Computed values

1. Li₄TaCo₃O₈ (space group R3̄m): vdW-DF2 E_f -2.14 eV per atom
2. Mn₂ZrTiO₆ (space group R3): PBEsol E_f -2.53 eV per atom